Within transition-state theory on HSE06-D3(BJ)//r²SCAN+rVV10, the reaction SiH2Cl* → SiH2* + Cl* (decomposition of an adsorbed fragment; the group's Cl moves to a surface Ge atom that is bonded to its site, and its Si atom bonds to a surface Ge atom that is bonded to its site) at neighbouring atoms of two dimers in one row (Ge-SiH2Cl and Ge-Cl) on otherwise clean Ge(001)-2×1 (2.56 nm² cell) (remark: r2SCAN+rVV10 missed its lab check on barriers; the reference surface relaxed to a lower form) is found to have a log10(k/s⁻¹) at 300 °C of 5.7, a log10(k/s⁻¹) at 400 °C of 6.7 and a log10(k/s⁻¹) at 500 °C of 7.5.

Within transition-state theory on ωB97M-V//r²SCAN+rVV10, the etch step (*N)SiF3 + HF(g) + H2O(g) → *NH + H2O(g) + SiF4(g) (HF breaking the last Si-N back bond, with H2O as the proton's relay; once the site has reacted with 2 HF; the site also has a dative bond) on β-Si3N4(0001) terminated with 6.0 NH2/nm² and 6.0 NH/nm² (surface area of 1.50 nm² per cell) (remark: r2SCAN+rVV10 missed its lab check on barriers; the reference surface relaxed to a lower form) is found to have a log10 of the first-order rate constant in s⁻¹ for reaction of the adsorbed reactant at 25 °C of -10.2, a log10 of the first-order rate constant in s⁻¹ for reaction of the adsorbed reactant at 250 °C of -0.3 and a log10 of the first-order rate constant in s⁻¹ for reaction of the adsorbed reactant at 600 °C of 4.9.

The etch step (*Si)2(*SiI)SiI → the surface without it + SiI2(g) (SiI2 leaving, with its neighbour's I) on Si(100)-(2×1):I with one I on each dimer atom (surface area of 1.18 nm² per cell) was studied in transition-state theory on r²SCAN+rVV10 (remark: this method missed its lab check on barriers; for the first to leave a perfect terrace; includes the strain of a crowded layer; the products lie above the transition state; the saddle may be that of another motion), where its log10(k/s⁻¹) for barrier crossing at 25 °C equals -58.8, its log10(k/s⁻¹) for barrier crossing at 250 °C equals -27.2 and its log10(k/s⁻¹) for barrier crossing at 600 °C equals -10.4.

The etch step *TaF2 + *F → TaF3(g) (the Ta is an adatom, and takes F from the terrace) on Ta(110) with 0.8×10¹⁴ F/cm² on its terrace (surface area of 1.23 nm² per cell) was studied in transition-state theory on RPBE//r²SCAN+rVV10 (remark: not checked against measurements; the products lie above the transition state), where its log10(k/s⁻¹) for barrier crossing at 25 °C equals -1.6, its log10(k/s⁻¹) for barrier crossing at 250 °C equals 4.7 and its log10(k/s⁻¹) for barrier crossing at 600 °C equals 8.0.

The reaction O-SiH3* + iPrOH → O-SiH2(OiPr)* + H2 (co-reactant's ligand exchange; following O-H* + SiH3(NiPr2) → O-SiH3* + HNiPr2; the grafted Si is bonded to one O of the surface) on α-cristobalite SiO2(101) at a hydroxyl coverage of 4.9 nm⁻² (one OH per silanol Si) (in-plane supercell area of 1.63 nm²) was studied in transition-state theory on RPBE//r²SCAN+rVV10 (remark: r2SCAN+rVV10 missed its lab check on barriers; a higher saddle may lie on the way), where its log10 of the first-order rate constant in s⁻¹ for barrier crossing from the adsorbed state at 300 °C equals -2.1 and its log10 of the first-order rate constant in s⁻¹ for barrier crossing from the adsorbed state at 400 °C equals -0.2.

Within transition-state theory on r²SCAN+rVV10, the reaction GeH3* → GeH2* + H* (decomposition of an adsorbed fragment; the group's H moves to a surface Si atom that is two bonds from its site) at the two atoms of one dimer (Si-GeH3 and Si-H) on otherwise clean Si(001)-2×1, with one Ge atom just under the site (2.36 nm² cell) (remark: this method missed its lab check on barriers; a lower path may exist; may be too high, as neighbouring dimers tilt alike at a saddle) is found to have a log10(k/s⁻¹) at 400 °C of 6.9, a log10(k/s⁻¹) at 600 °C of 8.1, a log10(k/s⁻¹) at 800 °C of 8.8 and a log10(k/s⁻¹) at 1000 °C of 9.3.

The reaction O-H* + O-AlH2(NEtMe2)* → (O)2AlH(NEtMe2)* + H2 (later ligand exchange; following O-H* + AlH3(NEtMe2) → O-AlH2(NEtMe2)* + H2; the grafted Al is bonded to one O and one OH of the surface) on α-Al2O3(0001) hydroxylated to 15.3 bridging OH/nm² (in-plane supercell area of 1.37 nm²) was studied in transition-state theory on rev-vdW-DF2//r²SCAN+rVV10 (remark: r2SCAN+rVV10 missed its lab check on barriers), where its log10 of the barrier-crossing rate constant (k in s⁻¹) at 100 °C equals 7.2, its log10 of the barrier-crossing rate constant (k in s⁻¹) at 200 °C equals 8.4, its log10 of the barrier-crossing rate constant (k in s⁻¹) at 300 °C equals 9.3 and its log10 of the barrier-crossing rate constant (k in s⁻¹) at 400 °C equals 9.8.

The reaction MeOH → OMe* + H* (dissociative adsorption) on bare monoclinic WO3(001) (1.08 nm² cell) was studied in transition-state theory on RPBE//r²SCAN+rVV10 (remark: r2SCAN+rVV10 missed its lab check on barriers; the saddle may be that of another motion), where its log₁₀ of the first-order rate constant for reaction from the adsorbed state, in s⁻¹, at 400 °C equals 2.5.

The reaction C2H5* + H* → C2H6(g) (recombinative desorption) at two bonded surface atoms (Ga-C2H5 and As-H) on otherwise clean GaAs(111)A-2×2 (1.66 nm² cell) was studied in transition-state theory on rev-vdW-DF2//r²SCAN+rVV10 (remark: r2SCAN+rVV10 missed its lab check on barriers; a higher saddle may lie on the way), where its log10(k/s⁻¹) at 400 °C equals 3.8, its log10(k/s⁻¹) at 550 °C equals 5.5 and its log10(k/s⁻¹) at 700 °C equals 6.7.

The reaction O-H* + CoCp2 → O-Co(C5H5)* + CpH (first ligand exchange) on hydroxylated monoclinic HfO2(-111) with 2.3×10¹⁴ cm⁻² terminal and 2.3×10¹⁴ cm⁻² bridging OH groups (A = 1.31 nm² per surface cell) was studied in transition-state theory on rev-vdW-DF2//r²SCAN+rVV10 (remark: r2SCAN+rVV10 missed its lab check on barriers; a higher saddle may lie on the way; a spin crossing wasn't calculated; the barrier may be largely the molecule's release from another site), where its log₁₀ of the first-order rate constant for reaction from the adsorbed state, in s⁻¹, at 100 °C equals -1.6, its log₁₀ of the first-order rate constant for reaction from the adsorbed state, in s⁻¹, at 200 °C equals 1.6, its log₁₀ of the first-order rate constant for reaction from the adsorbed state, in s⁻¹, at 300 °C equals 3.7 and its log₁₀ of the first-order rate constant for reaction from the adsorbed state, in s⁻¹, at 400 °C equals 5.2.